calcium iron lead oxide CaFe2PbO6 (space group P4/mmm)
functional: PBEsol
electronic DOS in a window of about ±0.2 eV centered on the Fermi energy: 0.229 states/eV per atom
DOS spin polarization near EF: -25.16 %
max. atomic spin moment ms: 2.893 Bohr magnetons

ordered Ge0.3Si0.7 (space group R3m), under an applied pressure of 6 GPa
functional: PBE
lattice parameter along the a axis: 3.847 Å
length of lattice vector c: 47.07 Å
density: 3.423 g/cm3
mean NN distance: 2.341 Å
shortest center-to-vertex distance in the Si coordination polyhedron: 2.320 Å
distance from Si to its farthest first-shell neighbor: 2.374 Å

NaAgLi2H8N4 (space group C2), +2.4% uniaxial strain along [001]
functional: PBEsol
distance from N to its farthest first-shell neighbor: 1.040 Å
strain averaged over the two transverse directions: -0.781 %

intermetallic Cu6GaSn (space group Pmm2), under biaxial strain of -0.8% in the (001) plane
functional: WC
theoretical VBM–CBM gap: 0.00 eV